DFT results

At the spin-polarized r2SCAN+rVV10 on geometries relaxed without spin level, a shorted capacitor of tetragonal (P4mm) BaTiO3 (001) between SrO-ended SrRuO3(001) electrodes (17 cation planes thick, ending in TiO2, cubic perovskite SrRuO3 strained to fit the film, abrupt single-domain model, with Hf in place of all the outermost cations at its top interface, polarized toward the top interface) (remark: the same calculation in HSE06 missed its lab check) shows a conduction-band offset from the electrode Fermi level (P away from the interface) of 1.11 eV, an n-type SBH (polarization into the interface) of 0.36 eV, a hole barrier height for polarization directed away from the interface of 1.10 eV and a hole barrier Φh at the interface with positive bound polarization charge of 1.85 eV.
According to RPBE on r2SCAN+rVV10 geometries, a hexagonal wurtzite AlN(0001) slab between the Nb-terminated (111) surfaces of two NbN electrodes shorted together (8 cation monolayers, single-domain state, abrupt contacts to rs-NbN strained onto the film) (remark: the same calculation in HSE06 missed its lab check; an electrode reconstructed) has a conduction-band offset from the electrode Fermi level (P away from the interface) of 2.39 eV, an n-type SBH (polarization into the interface) of 1.92 eV, a hole barrier height for polarization directed away from the interface of 1.93 eV and a hole barrier Φh at the interface with positive bound polarization charge of 2.40 eV.
According to spin-polarized r2SCAN+rVV10 on geometries relaxed without spin, a parallel-plate capacitor of wurtzite-type Al0.67Sc0.33N(0001) with both Pt(111) plates grounded (8 cation planes thick, ordered alloy with zigzag chains of the rarer cation, fcc Pt strained to fit the film, abrupt single-domain model, with 1/3 N removed for each outermost cation at its top interface, polarized away from the top interface) (remark: the same calculation in HSE06 missed its lab check) has a conduction-band offset from the electrode Fermi level (P away from the interface) of 1.63 eV, an n-type SBH (polarization into the interface) of 2.22 eV, a hole barrier height for polarization directed away from the interface of 1.73 eV and a hole barrier Φh at the interface with positive bound polarization charge of 1.14 eV.
According to PBEsol in Quantum ESPRESSO on r2SCAN+rVV10 geometries, a shorted capacitor of wurtzite Al0.67Sc0.33N (0001) between Nb-ended NbN(111) electrodes (8 cation planes thick, ordered alloy with zigzag chains of the rarer cation, rock-salt NbN strained to fit the film, abrupt single-domain model) (remark: the same calculation in HSE06 missed its lab check; the electrode is strained by up to 5.0%; a band edge may be pinned at the Fermi level) has a conduction-band offset from the electrode Fermi level (P away from the interface) of 0.78 eV, an n-type SBH (polarization into the interface) of 0.20 eV, a hole barrier height for polarization directed away from the interface of 1.86 eV and a hole barrier Φh at the interface with positive bound polarization charge of 2.44 eV.
At the LDA on r2SCAN+rVV10 geometries level, (001)-oriented polar orthorhombic Hf0.5Zr0.5O2 (space group Pca2_1) between short-circuited (110)-oriented molybdenum electrodes (8 cation planes thick, ordered alloy, bcc Mo strained to fit the film, abrupt single-domain model, polarization counted from cubic fluorite, with 1/2 O removed for each outermost cation at its top interface, polarized away from the top interface) (remark: the same calculation in HSE06 missed its lab check) shows a conduction-band offset from the electrode Fermi level (P away from the interface) of 1.20 eV, an n-type SBH (polarization into the interface) of 1.15 eV, a hole barrier height for polarization directed away from the interface of 2.80 eV and a hole barrier Φh at the interface with positive bound polarization charge of 2.84 eV.
At the PBEsol on r2SCAN+rVV10 geometries level, a shorted capacitor of tetragonal (P4mm) BaTiO3 (001) between Co-ended CoAl(001) electrodes (16 cation planes thick, ending in TiO2 below and BaO above, CsCl-type CoAl strained to fit the film, abrupt single-domain model, polarized away from the top interface) (remark: the same calculation in HSE06 missed its lab check; sensitive to spin; carriers spilled into the film in r2SCAN+rVV10, so barriers and fields reflect a pinned band edge, not the interface) shows a conduction-band offset from the electrode Fermi level (P away from the interface) of 0.38 eV, an n-type SBH (polarization into the interface) of -0.16 eV, a hole barrier height for polarization directed away from the interface of 1.43 eV and a hole barrier Φh at the interface with positive bound polarization charge of 1.97 eV.
According to PBEsol on r2SCAN+rVV10 geometries, the short-circuited Ag/PbZr0.5Ti0.5O3/Ag heterostructure (tetragonal P4mm film, all layers (001)-oriented) (17 cation planes thick, ending in (Zr,Ti)O2, ordered alloy, fcc Ag strained to fit the film, abrupt single-domain model) (remark: the same calculation in HSE06 missed its lab check; sensitive to the k-mesh; a band edge is near the Fermi level in r2SCAN+rVV10, so carriers may spill into the film) has a conduction-band offset from the electrode Fermi level (P away from the interface) of 1.63 eV, an n-type SBH (polarization into the interface) of 0.12 eV, a hole barrier height for polarization directed away from the interface of 0.78 eV and a hole barrier Φh at the interface with positive bound polarization charge of 2.30 eV.
According to PBEsol on r2SCAN+rVV10 geometries, a shorted capacitor of polar (Pca21) ZrO2 (001) between W-ended WN(0001) electrodes (8 cation planes thick, NiAs-type WN strained to fit the film, abrupt single-domain model, polarization counted from cubic fluorite) (remark: the same calculation in HSE06 missed its lab check; the electrode is strained by up to 6.8%) has a conduction-band offset from the electrode Fermi level (P away from the interface) of 1.69 eV, an n-type SBH (polarization into the interface) of 1.66 eV, a hole barrier height for polarization directed away from the interface of 2.18 eV and a hole barrier Φh at the interface with positive bound polarization charge of 2.21 eV.
At the RPBE on r2SCAN+rVV10 geometries level, a shorted capacitor of polar (Pca21) HfO2 (001) between Si-ended NiSi2(001) electrodes (8 cation planes thick, fluorite-type NiSi2 strained to fit the film, abrupt single-domain model, polarization counted from cubic fluorite) (remark: the same calculation in HSE06 missed its lab check; the electrode is strained by up to 6.7%; an electrode reconstructed) shows a conduction-band offset from the electrode Fermi level (P away from the interface) of 1.68 eV, an n-type SBH (polarization into the interface) of 1.47 eV, a hole barrier height for polarization directed away from the interface of 2.85 eV and a hole barrier Φh at the interface with positive bound polarization charge of 3.06 eV.
At the r2SCAN+rVV10 level, a shorted MIM capacitor with a monoclinic (P21/c) HfO2(001) dielectric and W(110) electrodes (8 cation planes thick, clamped to the polar phase's lattice, twofold axis a along the polar phase's long axis, bcc W strained to fit the film, abrupt single-domain model) (remark: the same calculation in HSE06 missed its lab check) shows a conduction band offset from the electrode Fermi level, mean of both interfaces of 1.35 eV and a two-interface average hole barrier Φh of 3.25 eV.
At the HSE06 band edges on the r2SCAN+rVV10 line-up level, a shorted capacitor of monoclinic (P21/c) ZrO2 (001) between Si-ended CoSi2(001) electrodes (8 cation planes thick, clamped to the polar phase's lattice, twofold axis a along the polar phase's long axis, fluorite-type CoSi2 strained to fit the film, abrupt single-domain model) (remark: this method missed its lab check) shows a conduction band offset from the electrode Fermi level, mean of both interfaces of 1.07 eV and a two-interface average hole barrier Φh of 4.27 eV.
According to LDA on r2SCAN+rVV10 geometries, (111)-oriented polar orthorhombic Hf0.5Zr0.5O2 (space group Pca2_1) between short-circuited (0001)-oriented ruthenium electrodes (abrupt monodomain MFM stack, ordered alloy of 6 cation layers, hcp Ru strained to the ferroelectric, 1/4 additional O per terminal cation at the top electrode, P taken relative to cubic fluorite and pointing toward that electrode) (remark: the same calculation in HSE06 missed its lab check) has a conduction-band offset from the electrode Fermi level (P away from the interface) of 1.51 eV, an n-type SBH (polarization into the interface) of 1.64 eV, a hole barrier height for polarization directed away from the interface of 2.46 eV and a hole barrier Φh at the interface with positive bound polarization charge of 2.34 eV.
According to r2SCAN+rVV10, a shorted capacitor of polar (Pca21) Hf0.5Zr0.5O2 (001) between Si-ended CoSi2(001) electrodes (16 cation planes thick, ordered alloy, fluorite-type CoSi2 strained to fit the film, abrupt single-domain model, polarization counted from cubic fluorite) (remark: the same calculation in HSE06 missed its lab check; the electrode is strained by up to 5.1%) has a conduction-band offset from the electrode Fermi level (P away from the interface) of 1.54 eV, an n-type SBH (polarization into the interface) of 1.51 eV, a hole barrier height for polarization directed away from the interface of 3.04 eV and a hole barrier Φh at the interface with positive bound polarization charge of 3.08 eV.
According to PBEsol on r2SCAN+rVV10 geometries, the short-circuited Pt/PbTiO3/Pt heterostructure (tetragonal P4mm film, all layers (001)-oriented) (16 cation planes thick, ending in TiO2 below and PbO above, fcc Pt strained to fit the film, abrupt single-domain model, polarized away from the top interface) (remark: the same calculation in HSE06 missed its lab check; a band edge is near the Fermi level in r2SCAN+rVV10, so carriers may spill into the film) has a conduction-band offset from the electrode Fermi level (P away from the interface) of 0.98 eV, an n-type SBH (polarization into the interface) of -0.05 eV, a hole barrier height for polarization directed away from the interface of 0.66 eV and a hole barrier Φh at the interface with positive bound polarization charge of 1.70 eV.
According to PBEsol on r2SCAN+rVV10 geometries, a hexagonal wurtzite AlN(0001) slab between the V-terminated (111) surfaces of two VN electrodes shorted together (8 cation monolayers, single-domain state, abrupt contacts to rs-VN strained onto the film) (remark: the same calculation in HSE06 missed its lab check; the electrode is strained by up to 5.6%; an electrode reconstructed) has a conduction-band offset from the electrode Fermi level (P away from the interface) of 1.29 eV, an n-type SBH (polarization into the interface) of 2.51 eV, a hole barrier height for polarization directed away from the interface of 2.98 eV and a hole barrier Φh at the interface with positive bound polarization charge of 1.76 eV.
At the PBEsol with a finer k-mesh on r2SCAN+rVV10 geometries level, a parallel-plate capacitor of wurtzite-type ZnO(0001) with both Pd(111) plates grounded (monodomain ferroelectric 8 cation layers thick, fcc Pd constrained to its in-plane lattice, abrupt interfaces) (remark: the same calculation in HSE06 missed its lab check; sensitive to spin; a band edge is near the Fermi level in r2SCAN+rVV10, so carriers may spill into the film) shows a conduction-band offset from the electrode Fermi level (P away from the interface) of -0.15 eV, an n-type SBH (polarization into the interface) of 0.02 eV, a hole barrier height for polarization directed away from the interface of 0.86 eV and a hole barrier Φh at the interface with positive bound polarization charge of 0.69 eV.
At the TASK on r2SCAN+rVV10 geometries level, a shorted capacitor of polar (Pca21) Hf0.5Zr0.5O2 (001) between Ta-ended TaN(111) electrodes (6 cation planes thick, ordered alloy, rock-salt TaN strained to fit the film, abrupt single-domain model, polarization counted from cubic fluorite) (remark: the same calculation in HSE06 missed its lab check; the film is so thin that its interfaces distort its middle; an electrode reconstructed) shows a conduction-band offset from the electrode Fermi level (P away from the interface) of 1.32 eV, an n-type SBH (polarization into the interface) of 2.00 eV, a hole barrier height for polarization directed away from the interface of 4.08 eV and a hole barrier Φh at the interface with positive bound polarization charge of 3.40 eV.
At the PBEsol with a finer k-mesh on r2SCAN+rVV10 geometries level, a RhAl(110)/FE-HfO2(001) (Pca2_1)/RhAl(110) junction at zero bias (short circuit) (8 cation layers thick, CsCl-type RhAl strained to match the film, abrupt interfaces, single domain, polarization referenced to cubic fluorite) (remark: the same calculation in HSE06 missed its lab check) shows a conduction-band offset from the electrode Fermi level (P away from the interface) of 1.81 eV, an n-type SBH (polarization into the interface) of 2.10 eV, a hole barrier height for polarization directed away from the interface of 2.61 eV and a hole barrier Φh at the interface with positive bound polarization charge of 2.32 eV.
At the PBEsol on r2SCAN+rVV10 geometries level, a wurtzite-structured Al0.75Sc0.25N(0001) thin film with cobalt (0001) top and bottom electrodes shorted together (8 cation planes across the film, ordered cation sublattice with zigzag chains of the minority species, film's in-plane lattice imposed on hcp Co, abrupt interfaces and a single domain assumed) (remark: the same calculation in HSE06 missed its lab check; an electrode reconstructed) shows a conduction-band offset from the electrode Fermi level (P away from the interface) of 1.68 eV, an n-type SBH (polarization into the interface) of 1.95 eV, a hole barrier height for polarization directed away from the interface of 1.93 eV and a hole barrier Φh at the interface with positive bound polarization charge of 1.66 eV.
According to PBEsol on r2SCAN+rVV10 geometries, a shorted capacitor of wurtzite AlN (0001) between NiSi2(110) electrodes (8 cation planes thick, fluorite-type NiSi2 strained to fit the film, abrupt single-domain model) (remark: the same calculation in HSE06 missed its lab check; an electrode reconstructed) has a conduction-band offset from the electrode Fermi level (P away from the interface) of 1.46 eV, an n-type SBH (polarization into the interface) of 2.05 eV, a hole barrier height for polarization directed away from the interface of 2.77 eV and a hole barrier Φh at the interface with positive bound polarization charge of 2.18 eV.
According to self-consistent HSE06 on r2SCAN+rVV10 geometries, a hexagonal wurtzite Al0.67Sc0.33N(0001) slab between the N-terminated (111) surfaces of two TaN electrodes shorted together (monodomain ordered-alloy ferroelectric (zigzag minority-cation chains) 8 cation layers thick, B1 TaN constrained to its in-plane lattice, abrupt interfaces) (remark: the same calculation in HSE06 missed its lab check; the electrode is strained by up to 5.4%; an electrode reconstructed; a hybrid is unreliable in the metal) has a conduction-band offset from the electrode Fermi level (P away from the interface) of 1.66 eV, an n-type SBH (polarization into the interface) of 1.70 eV, a hole barrier height for polarization directed away from the interface of 2.59 eV and a hole barrier Φh at the interface with positive bound polarization charge of 2.55 eV.
At the PBEsol on r2SCAN+rVV10 geometries level, a shorted capacitor of polar (Pca21) Hf0.5Zr0.5O2 (001) between W(110) electrodes (10 cation planes thick, ordered alloy, bcc W strained to fit the film, abrupt single-domain model, polarization counted from cubic fluorite) (remark: the same calculation in HSE06 missed its lab check) shows a conduction-band offset from the electrode Fermi level (P away from the interface) of 1.30 eV, an n-type SBH (polarization into the interface) of 1.63 eV, a hole barrier height for polarization directed away from the interface of 2.74 eV and a hole barrier Φh at the interface with positive bound polarization charge of 2.41 eV.
According to spin-polarized r2SCAN+rVV10 on geometries relaxed without spin, a RuAl(110)/FE-Hf0.5Zr0.5O2(001) (Pca2_1)/RuAl(110) junction at zero bias (short circuit) (monodomain ordered-alloy ferroelectric 6 cation layers thick, CsCl-type RuAl constrained to its in-plane lattice, abrupt interfaces, polarization with respect to Fm-3m fluorite) (remark: the same calculation in HSE06 missed its lab check; the film is so thin that its interfaces distort its middle) has a conduction-band offset from the electrode Fermi level (P away from the interface) of 1.62 eV, an n-type SBH (polarization into the interface) of 1.52 eV, a hole barrier height for polarization directed away from the interface of 2.98 eV and a hole barrier Φh at the interface with positive bound polarization charge of 3.08 eV.
According to TASK on r2SCAN+rVV10 geometries, a parallel-plate capacitor of wurtzite-type Al0.67Sc0.33N(0001) with both Al(111) plates grounded (8 cation planes thick, ordered alloy with zigzag chains of the rarer cation, fcc Al strained to fit the film, abrupt single-domain model, with 1 N added for each outermost cation at its top interface, polarized toward the top interface) (remark: the same calculation in HSE06 missed its lab check; an electrode reconstructed; a band edge is near the Fermi level in r2SCAN+rVV10, so carriers may spill into the film) has a conduction-band offset from the electrode Fermi level (P away from the interface) of 1.01 eV, an n-type SBH (polarization into the interface) of 0.32 eV, a hole barrier height for polarization directed away from the interface of 2.79 eV and a hole barrier Φh at the interface with positive bound polarization charge of 3.49 eV.